- Al(CH3CH(CH2)CH3)F2 adsorbed on Al-terminated Ni2Al3(10-11): r2SCAN+rVV10//rev-vdW-DF2 (remark: the same calculation in rev-vdW-DF2 missed its lab check) E_ads (negative if bound) -2.68 eV, formation energy w.r.t. Al(s) + CH₄(g) + HF(g) + H₂(g) -2.52 eV